{"formula": "TiV3SSe7", "sg": "Pm", "case": "on the lattice of TiMo3SSe7", "xc": "r2SCAN+D3(BJ)", "density of states within about 0.4 eV of the Fermi energy [states/eV per atom]": 0.278, "spin polarization ratio near the Fermi energy [%]": 61.98, "maximum local spin moment [μB]": 1.120}